Simulation summary

| compound | symmetry | case | method | remark | result | experiment |
|---|---|---|---|---|---|---|
| orthorhombic Ga$_{2}$Sn$_{2}$Sr | Imm2, no. 44 | - | DFT (PBE) | - | atomic volume 27.4 A^3/atom | - |
| rhombohedral GeO$_{3}$Ti | R$\bar{3}$, no. 148 | -1% biaxial strain in the (0001) plane | MS2 | - | hole effective mass (harmonic mean over directions) 0.597 mₑ | - |
| orthorhombic titanium orthosilicate (TiSiO$_{4}$) | Cmmm, no. 65 | - | DFT (PBE) | - | compression modulus 233 GPa | - |
| trigonal S$_{3}$Se$_{3}$Sn$_{2}$V | P3m1, no. 156 | - | PBE+D3(BJ) | - | lattice constant a 3.618 Å; lattice parameter c 17.46 Å; theoretical density 5.213 g/cm³; average nearest-neighbor distance 2.572 Å | - |
| orthorhombic Al$_{3}$GaN$_{6}$Sc$_{2}$ | Amm2, no. 38 | - | DFT (r2SCAN) | - | hole effective mass (harmonic mean over directions) 0.474 mₑ | - |
| InBN2 | P3m1 | - | MS2 | - | N(E) within ~0.2 eV of E$_{F}$ 0.551 states/eV per atom; mean carrier speed at the Fermi energy 3.148 10⁵ m/s | - |
| PdNiSi2 | P4mm | at 1.5 GPa | DFT (r2SCAN) | - | N(E) within ~0.2 eV of E$_{F}$ 0.261 states/eV per atom; mean carrier speed at the Fermi energy 6.671 10⁵ m/s | - |
| orthorhombic tantalum pentoxide (Ta$_{2}$O$_{5}$) | Cmmm, no. 65 | -3% uniaxial strain along [100] | DFT (PBE) | doubtful | electron effective mass m* 0.57 mₑ | - |
| rhombohedral ordered Sc$_{0.8}$Al$_{0.2}$N | R$\bar{3}$m, no. 166 | +1.2% uniaxial strain along [0001] | PET-MAD-S 1.6 (machine-learned potential) | - | atomic volume 10.7 A^3/atom | - |
| trigonal ordered W$_{0.5}$Mo$_{0.5}$Te$_{2}$ | P$\bar{3}$m1, no. 164 | +1.6% biaxial strain in the (0001) plane, other dimensions held | HSE06@PBE | - | calculated band gap 1.09 eV | - |
| hexagonal niobium phosphide (NbP) | P$\bar{6}$m2, no. 187 | +1% biaxial strain in the (0001) plane | DFT (PBE) | - | N(E) within ~0.2 eV of E$_{F}$ 0.281 states/eV per atom; mean carrier speed at the Fermi energy 3.168 10⁵ m/s; strain-induced change in total energy 2.772 meV per atom; mean in-plane stress σ$_{∥}$ (positive = tensile) 2.535 GPa | - |
| tetragonal AuInSe$_{2}$ | P$\bar{4}$m2, no. 115 | - | DFT (r2SCAN) | - | calculated band gap 0.00 eV | - |
| orthorhombic Al$_{5}$N$_{8}$Y$_{3}$ | Cmm2, no. 35 | - | PW91 | - | electron effective mass m* 0.41 mₑ | - |
| trigonal GeSi$_{4}$Sn | P3m1, no. 156 | -0.75% uniaxial strain along [1-100] | GFN1-xTB (tight binding) | without LO-TO splitting | highest Γ-point phonon frequency 432 cm^-1 | - |
| orthorhombic MnNi$_{2}$Zr | Amm2, no. 38 | - | DFT (PBEsol) | - | magnetic moment 0.93 μB/atom | - |
| TiNb2TaC4 | P2/m | +3% uniaxial strain along [100] | DFT (r2SCAN) | - | distance from Nb to its farthest first-shell neighbor 2.275 Å; average lateral strain -0.650 % | - |
| orthorhombic Al$_{7}$Co | Pmmm, no. 47 | +1% biaxial strain in the (001) plane | DFT (PBEsol) | - | lattice constant a 2.833 Å; b 3.830 Å; lattice parameter c 10.99 Å; theoretical density 3.450 g/cm³; average nearest-neighbor distance 2.629 Å; smallest first-neighbour distance of aluminum 2.464 Å | - |
| monoclinic MoO$_{4}$Se | P2/m, no. 10 | at 7.5 GPa | DFT (LDA) | - | calculated band gap 0.00 eV | - |
| ZrMoN2 | P-3m1 | - | DFT (LDA) | - | N(E) within ~0.2 eV of E$_{F}$ 0.321 states/eV per atom; mean carrier speed at the Fermi energy 3.655 10⁵ m/s; polycrystalline shear modulus in the Voigt-Reuss-Hill approximation 197.6 GPa; E$_{VRH}$ 490.5 GPa; C11 490.0 GPa; C12 190.2 GPa | - |
| orthorhombic Hf$_{2}$Ni$_{3}$Si$_{4}$ | Cmce, no. 64 | +1% biaxial strain in the (001) plane | DFT (r2SCAN) | - | atomic volume 13.4 A^3/atom | - |
| tetragonal arsenic dioxide (AsO$_{2}$) | P4$_{2}$/mnm, no. 136 | - | DFT (PBEsol) | - | enthalpy of formation -0.93 eV atom⁻¹ | As2O4 (phase not stated): formation enthalpy = -734.8 kJ/mol, or -1.269 eV/atom (298 K) |
| orthorhombic GaIn$_{2}$N$_{2}$Sb | Imm2, no. 44 | - | PET-OMat-S (machine-learned potential) | - | compression modulus 85 GPa | - |
| trigonal Ge$_{2}$PbSn$_{3}$ | P3m1, no. 156 | - | PET-OMat-S (machine-learned potential) | - | C44 16.50 GPa; isotropic Poisson ratio (VRH) 0.305; longitudinal wave velocity of the polycrystalline aggregate 3.150 km/s; polycrystalline shear wave velocity 1.668 km/s; Debye temperature from elastic wave velocities 172.0 K | - |
| orthorhombic CoFeMnNi | Cmmm, no. 65 | at 1.5 GPa | DFT (r2SCAN) | - | magnetic moment 1.68 μB/atom | CoFeMnNi (fcc, Fm-3m) at ambient pressure: saturation moment per atom = 0.19 μB (as-cast, not at 0 K) |